Computed values

* Mo (bcc) sigma-5 (210)[001] symmetric tilt boundary containing La, one solute atom per 0.89 nm²: PBEsol (remark: the same calculation in r2SCAN missed its lab check) segregation energy from a substitutional site in bulk Mo (negative if bound) (most stable site) -1.87 eV